{"formula": "Nb4Mo3Rh", "sg": "Pmmm", "xc": "r²SCAN", "first-neighbor distance r(Nb–Mo) [Å]": 2.73, "first-neighbor distance r(Nb–Rh) [Å]": 2.78}
{"formula": "TlLaBr4", "sg": "C2/c", "xc": "r2SCAN+SOC", "VB spin splitting [meV]": 0.00, "spin-splitting coefficient α_VB [eV Å]": 0.00, "CB spin splitting [meV]": 0.00, "conduction band spin splitting parameter α_c [eV Å]": 0.00}
{"formula": "CaAgCl4", "sg": "I41md", "xc": "r2SCAN+rVV10", "onset of opposite-spin states below the top of the valence band [eV]": 0.36, "spin splitting between the conduction band edges [eV]": 4.08}
{"formula": "C18H15BrO3", "sg": "P-1", "xc": "r2SCAN+rVV10", "average volume of carbon atoms by Bader partitioning [Å³]": 9.6, "average volume of hydrogen atoms by Bader partitioning [Å³]": 6.6, "average volume of oxygen atoms by Bader partitioning [Å³]": 15.7, "average volume of bromine atoms by Bader partitioning [Å³]": 33.5}
{"formula": "FeAgNaCl4", "sg": "#24", "xc": "r2SCAN+U shifted to the HSE06 gap", "refractive index n_a at 589 nm": 1.80, "real part of the refractive index for E ∥ b at 589 nm": 1.83, "real part of the refractive index for E ∥ c at 589 nm": 1.82}
{"formula": "Mn2RuSe4", "sg": "C2/m", "xc": "r²SCAN", "occupation n_3d per Mn atom": 5.3, "barycentre of the filled part of the Mn 3d band referenced to the Fermi energy [eV]": -3.54, "occupation n_4d per Ru atom": 7.1, "barycentre of the filled part of the Ru 4d band referenced to the Fermi energy [eV]": -2.41, "occupation n_4p per Se atom": 4.6, "barycentre of the filled part of the Se 4p band referenced to the Fermi energy [eV]": -3.78}
{"formula": "InPt2Sc", "sg": "#123", "xc": "r²SCAN", "perceptual lightness L*": 79, "a* (CIELAB colour)": 1, "CIE 1976 b* coordinate": 6, "C*": 7}
{"formula": "VTi3", "sg": "#225", "xc": "r²SCAN", "atomic volume [A^3/atom]": 16.9}